First-principles data

Task: estimate the HSE06 hybrid DFT result for the K_i defect in zinc-blende InSb (F-43m).
Answer: closest potassium–indium distance, charge state +1 3.05 Å